Simulation summary

| formula | space group | theory | remark | bulk over shear modulus | longitudinal sound speed [km/s] | transverse sound speed [km/s] | mean sound speed [km/s] | Debye temperature [K] | minimum lattice thermal conductivity [W/(m K)] |
|---|---|---|---|---|---|---|---|---|---|
| La1 Se5 Y4 | R3̄m | r2SCAN | metallic, and in good metals electrons carry most of the heat | 2.33 | 4.63 | 2.42 | 2.71 | 277 | 0.62 |